PBEsol gives rutile hafnium dioxide (No. 136) a theoretical widest gap near the Fermi level of 3.893 eV and a theoretical gap between filled and empty levels of 3.893 eV. Experimentally, HfO2 (amorphous) has a band gap of 5.7 eV (electron energy loss spectroscopy).

PBE predicts that the (010) monoclinic rhodium monosilicide surface (No. 14) (film 4.6 angstroms in thickness) has a work function of 4.8 eV.

LDA gives an atomically thin sheet of rhombohedral Sc2Se2Te (No. 160) (1 ML) (remark: doubtful: it includes the strain energy of another functional's geometry) an energy of formation of -1.5 eV/atom.

PW91 predicts that a neutral Sr vacancy in SrTiO3 (P4mm) (40-atom cell, from the pure elements) (remark: doubtful: it includes the strain energy of another functional's geometry) has a defect formation energy of 8.4 eV.

PBE predicts that the (110) orthorhombic KHg2 surface (No. 74) (film 9.0 angstroms in thickness) (remark: doubtful) has a density of states within about 0.2 eV of the Fermi level of 0.413 states/eV per atom.

PBE predicts that Sb replacing Nb (SbNb) (site 2 of 2) in orthorhombic TaNb2WO8 (No. 35) (Sb doping level: 12.5%) has a density of states within about 0.4 eV of the Fermi level of 0.358 states/eV per atom.

LDA predicts that the (10-11) surface of hexagonal diamond Sn (P63/mmc) (8.8 Å film, hydrogen-capped) has an ionization energy of 4.6 eV.

r2SCAN+D3(BJ) predicts that the (100) tetragonal CaBe2Ge2 surface (No. 129) (film 10.1 angstroms in thickness) has a density of states within about 0.2 eV of the Fermi level of 0.337 states/eV per atom.

PBE predicts that tetragonal HfNbCP (No. 123) has a density of states within about 0.4 eV of the Fermi level of 0.443 states/eV per atom.

LDA+U gives a sheet of O1-CoO2 (P-3m1) (1 layer) a theoretical band gap of 0.9 eV.

PBEsol predicts that tetragonal ordered In0.5Al0.25Ga0.25Sb (No. 82) has a longitudinal speed of sound in a polycrystal of 3.900 km/s, a transverse speed of sound in a polycrystal of 2.166 km/s and an elastic Debye temperature of 227.2 K.

PET-OMAD-S (machine-learned potential) predicts that tetragonal RuRhAl2 (No. 123) has an energy of formation of -0.9 eV/atom.

r2SCAN predicts that C replacing N (CN) (next to 2 Hf and 4 Zr) in monoclinic ordered Hf0.5Zr0.5N (No. 12) (C doping level: 12.5%) has a density of states within about 0.4 eV of the Fermi level of 0.281 states/eV per atom.

PBE+D3(BJ) gives a sheet of InTe (P-6m2) (1 layer) an ionization energy of 5.5 eV.

rev-vdW-DF2 predicts that an atomically thin sheet of hexagonal MoSeTe (No. 186) (2-layer stack) has a mean distance to the nearest neighbour of 2.610 Å, a height between the outermost atoms of 10.27 Å and a mean spacing of the layers of 6.771 Å.

PBEsol gives trigonal ordered W0.5Mo0.5N (No. 156) a volume of 12 Å³/atom.